DFT results

According to BEEF-vdW, Va_Sn^{0} (5-fold site) in tetragonal Ca2Pt4ZnSn3 (P-4m2, no. 115) (30-atom cell, from the pure elements) (remark: doubtful: it includes the strain energy of another functional's geometry) has an E_form of 0.93 eV.

According to vdW-DF-cx, Se_Pb^{0} (next to 6 Se) in tetragonal Pb3Sn2SSe4 (I4/mmm, no. 139) (30-atom cell, from the pure elements) (remark: doubtful: it includes the strain energy of another functional's geometry) has an E_form of 2.22 eV.

According to rVV10, Al_In^{0} in tetragonal ordered In0.2Al0.8P (I-4m2, no. 119) (50-atom cell, from the pure elements) (remark: doubtful: it includes the strain energy of another functional's geometry) has an E_form of -1.18 eV.

According to PBEsol+D3, a neutral Se interstitial in Cd3Zn3S4Se2 (P1) (36-atom cell, from the pure elements) (remark: doubtful: it includes the strain energy of another functional's geometry) has an E_form of 1.52 eV.

According to PBEsol, a neutral Rh-on-Zr antisite in MgZrRhNi (F-43m) (32-atom cell, from the pure elements) has an E_form of 1.53 eV.

According to PBEsol, a neutral Al vacancy in Sc2AlSi2 (Immm) (40-atom cell, from the pure elements) has an E_form of 1.84 eV.

At the HSE06 level, Va_Al^{0} (site 1 of 2) in orthorhombic GaAl4Se7 (Pmn21, no. 31) (24-atom cell, from the pure elements) (remark: doubtful: it includes the strain energy of another functional's geometry) shows an E_form of 3.00 eV.

At the LDA level, a neutral Se vacancy (next to 1 La, 2 Sc and 3 Tl) in LaScTl2Se4 (P2/m) (32-atom cell, from the pure elements) (remark: doubtful: it includes the strain energy of another functional's geometry) shows an E_form of 3.36 eV.

According to PET-OMAD-S (machine-learned potential), As_Pt^{0} in cubic MgPtAs (F-43m, no. 216) (48-atom cell, from the pure elements) has an E_form of 1.33 eV.

According to r2SCAN, Va_Ag^{0} in tetragonal LaNiAgSi2 (P4/nmm, no. 129) (30-atom cell, from the pure elements) has an E_form of 1.47 eV.

According to SOGGA, Cu_U^{0} in cubic UCu5 (F-43m, no. 216) (24-atom cell, U-rich) (remark: doubtful: it includes the strain energy of another functional's geometry) has an E_form of -0.47 eV.

At the HSE06 level, Va_Se^{0} (site 2 of 3) in monoclinic Cd4Hg3Se3Te4 (Cm, no. 8) (42-atom cell, from the pure elements) (remark: doubtful: it includes the strain energy of another functional's geometry) shows an E_form of 2.28 eV.

At the PBEsol level, H_i^{0} in orthorhombic TaW3N4 (Pmm2, no. 25) (32-atom cell, from the pure elements) shows an E_form of 1.65 eV.

According to PET-OMat-S (machine-learned potential), Va_Mo^{0} (next to 8 Mo) in orthorhombic TiNb2Mo3 (Cmm2, no. 35) (24-atom cell, from the pure elements) has an E_form of 3.46 eV.

According to optB88-vdW, Va_S^{0} in a sheet of ordered In0.25Ga0.75Se0.75S0.25 (48-atom cell, from the pure elements) (remark: doubtful: it includes the strain energy of another functional's geometry) has an E_form of 3.09 eV.

According to PBEsol, a neutral indium-on-erbium antisite in Heusler ErPd2In (32-atom cell, from the pure elements) (remark: doubtful) has an E_form of 1.08 eV.

According to optPBE-vdW, Va_S^{0} in monoclinic KAlS2 (C2/c, no. 15) (32-atom cell, from the pure elements) (remark: doubtful: it includes the strain energy of another functional's geometry) has an E_form of 3.60 eV.

At the HSE06 level, Va_Zr^{0} (site 1 of 2) in tetragonal ordered Zr0.75Ti0.25N (I4/mmm, no. 139) (32-atom cell, from the pure elements) (remark: doubtful: it includes the strain energy of another functional's geometry) shows an E_form of 3.33 eV.

At the PET-OMat-S (machine-learned potential) level, H_i^{0} in hexagonal Co3Ni (P63/mmc, no. 194) (24-atom cell, Co-rich) shows an E_form of 0.10 eV.

At the HSE06 level, Va_Al^{0} (next to 1 N) in hexagonal Al3N2As (P63mc, no. 186) (48-atom cell, from the pure elements) (remark: doubtful: it includes the strain energy of another functional's geometry) shows an E_form of -1.22 eV.

At the PET-OMat-S (machine-learned potential) level, Va_Be^{0} in monoclinic MgBeCd2Te4 (Cm, no. 8) (48-atom cell, from the pure elements) shows an E_form of 1.07 eV.

At the HSE06 level, Ne_i^{0} in orthorhombic In2STe2 (Fdd2, no. 43) (30-atom cell, from the pure elements) shows an E_form of 0.09 eV.

According to r2SCAN, Va_Pd^{0} (next to 2 Mg, 4 Mn and 6 Pd) in tetragonal MgMn2Pd5 (I4/mmm, no. 139) (32-atom cell, from the pure elements) has an E_form of 1.74 eV.

According to PBEsol, F_i^{0} in orthorhombic GaB4P5 (Imm2, no. 44) (30-atom cell, from the pure elements) has an E_form of 0.42 eV.

At the optB88-vdW level, Va_V^{0} (5-fold site) in orthorhombic V4C3 (Cmmm, no. 65) (28-atom cell, V-rich) (remark: doubtful: it includes the strain energy of another functional's geometry) shows an E_form of 4.68 eV.

According to PET-OMat-S (machine-learned potential), Ba_Zn^{0} in rhombohedral Ba3ZnO4 (R-3c, no. 167) (32-atom cell, from the pure elements) has an E_form of 0.38 eV.

At the LDA level, Te_Sn^{0} (next to 5 S and 1 Te) in monoclinic ordered SnPtS3.5Te0.5 (Cm, no. 8) (24-atom cell, from the pure elements) (remark: doubtful: it includes the strain energy of another functional's geometry) shows an E_form of 1.59 eV.

At the HSE06 level, Va_Fe^{0} (site 3 of 5) in monoclinic Fe5Co3B8 (Pm, no. 6) (32-atom cell, from the pure elements) (remark: doubtful: it includes the strain energy of another functional's geometry) shows an E_form of 1.82 eV.

According to N12, Co_Se^{0} (next to 1 Co and 3 Cr) in cubic InCr4CoSe8 (F-43m, no. 216) (28-atom cell, from the pure elements) (remark: doubtful: it includes the strain energy of another functional's geometry) has an E_form of 3.89 eV.

According to HSE06, Va_B^{0} in monoclinic CsBC4N4 (C2/c, no. 15) (40-atom cell, from the pure elements) has an E_form of 4.48 eV.

According to rMS-RPBEl, a neutral Hf vacancy (site 1 of 3) in Hf3ZrN4 (R3m) (32-atom cell, from the pure elements) (remark: doubtful: it includes the strain energy of another functional's geometry) has an E_form of 2.87 eV.

According to r2SCAN, Va_Ga^{0} (site 4 of 4) in trigonal Ga2BP3 (P3m1, no. 156) (48-atom cell, from the pure elements) (remark: doubtful) has an E_form of 3.62 eV.